Calculations on SeO2 [Pmc21] (-0.75% biaxial strain in the (100) plane) with rev-vdW-DF2 (remark: doubtful: it relaxed to a cell whose proportions differ from the given one's by over 8%) yield a calculated direct band gap of 3.598 eV.
With r2SCAN, we obtain for Cs4NaLiB2P4 [Cm] a crystal density of 3.172 g/cm^3, an average distance from each atom to its closest neighbor of 2.489 angstrom, a cell length a of 12.59 angstrom, a b-axis length of 5.351 angstrom, a c of 12.42 angstrom and a lattice angle β of the conventional cell of 117.7 deg.
With N12-SX, we obtain for HfZr3Se6Te2 [No. 156] a calculated bandgap of 0.00 eV.
With GW (G0W0@r2SCAN), we obtain for perovskite yttrium orthoscandate (ε_[001] = -2%, uniaxial) a calculated direct band gap of 6.941 eV and a median optical excitation energy of 10.90 eV.
With PBEsol, we obtain for In2Ga2SeTe3 [No. 42] a ΔEf of -0.31 eV/atom.
Calculations on CaCoPtSi2 [No. 119] with r2SCAN yield a transverse sound velocity vt of the polycrystalline aggregate of 3.103 km/s and a ΘD (elastic) of 405.3 K.
With r2SCAN, we obtain for Mg4PbP2As2 [No. 123] a ΔEf of -0.34 eV/atom.
Calculations on C10H6Br2AgI4N2 [No. 2] (P = 3 GPa) with LDA (remark: doubtful: the average over energy may be far from the value at the Fermi level itself, and can even change the other way) yield an average DOS within approximately ±0.4 eV of the Fermi level of 0.120 states/eV per atom.
With r2SCAN+SOC, we obtain for Zr6FeCd5 [No. 71] (P = 6 GPa) an atomic volume of 19.6 Å3/atom.
Calculations on Al3Y3AgCuZn [P-6] with r2SCAN yield an average DOS within approximately ±0.2 eV of the Fermi level of 0.478 states/eV per atom.
With HSE06+D3, we obtain for C10H6Se2 [No. 2] ((001) plane strained biaxially by +2%, remaining dimensions unchanged) a calculated bandgap of 3.19 eV.
With r2SCAN, we obtain for VAg2 [No. 63] a net spin moment of 0.00 μB per atom.